Simulation summary

The Ga–Ga complex (Ga(Si)–Ga(Si)) in diamond cubic elemental silicon (charge -1, spin 1/2, about D3d symmetry, nucleus: Si with 4 Si at 2.36 Å, 6.54 Å from the atom with the most spin, mean of 6 alike) was studied in DD-PBE0 on HSE06 geometries (remark: the isotropic part lacks core polarization), where its isotropic ²⁹Si hyperfine coupling a equals -0.29 MHz and its axial ²⁹Si hyperfine coupling b (A∥ = a + 2b) equals -0.46 MHz.